Task: estimate the DFT (LDA) result for BaPbTi2O6 (space group R3m) (remark: doubtful: it includes the strain energy of another functional's geometry).
Answer: enthalpy of mixing ΔH_mix from the R3m end members BaTiO₃ and PbTiO₃ 1.502 meV per atom